Crystal; Symmetry; Case; Method; Average electron effective mass [m₀]
CLi2N2; I4/mmm; +3% biaxial strain in the (001) plane; LDA; 0.75